First-principles data

When Ca-doped zinc-blende ZnO (50% of cations replaced) (stress-free, one quasi-random Zn24Ca24O48 cell) is calculated with HSE06 on r2SCAN+rVV10 geometries (remark: not checked against measurements), the valence-band maximum relative to that of the wurtzite phase, aligned at the anions is -0.14 eV and the CBM relative to wurtzite CBM (aligned at the anions) is -0.10 eV.
We ran LAK on r2SCAN geometries on an In atom (bonded to 6 O; 3.80 Å from the defect) at an O vacancy (charge +2; the missing O was bonded to 4 In; nearest metals In at 2.1 Å, In at 2.2 Å, In at 2.4 Å, In at 2.8 Å and Zn at 3.0 Å) in non-crystalline In-Zn oxide of metal composition In:Zn = 1:2 (remark: such values missed their lab check, which had only other elements; a learned potential made the glass; includes a lasting rearrangement of the glass) and found that its ¹¹⁵In NMR quadrupolar coupling parameter C_Q is 232 MHz.